Calculated properties

According to a constant relaxation time in r2SCAN with spin-orbit coupling, Cd2SiTe4 in I-42m, #121 (temperature: 300, doping: 20) has a constant-relaxation-time thermoelectric power for 10²⁰ electrons/cm³ at 300 K of -167 uV/K and a S (p-type, 10²⁰ cm⁻³, 300 K, constant τ) of 174 uV/K.